Crystal; Space group; Case; Theory; Result
Ga₃Ca₄Si₅; Pmm2; wavelength: 555, thickness: 10; DFT (PBEsol); "CIE 1976 colour parameter b* -3; CIE 1976 a,b chroma 5; integrated solar absorptance A_sol of an optically flat surface 48 %; visible light transmittance of a film 10 nm thick 28 %; width of the hyperbolic energy window 0.00 eV; reflectance difference between polarizations at 555 nm 18 points"
PtCaBa; Pnma; wavelength: 633, thickness: 10; r2SCAN meta-GGA; "CIE 1976 colour parameter b* 38; CIE 1976 a,b chroma 38; integrated solar absorptance A_sol of an optically flat surface 43 %; visible light transmittance of a film 10 nm thick 49 %; width of the hyperbolic energy window 0.00 eV; reflectance difference between polarizations at 633 nm 3 points"